Calculated properties

compound  symmetry  theory  result
BaHfWO6  P312  HSE06 hybrid DFT  calculated direct band gap 4.85 eV
Ba2HgAs2  Cmc21  r2SCAN meta-GGA  average volume per atom 32.9 Å³/atom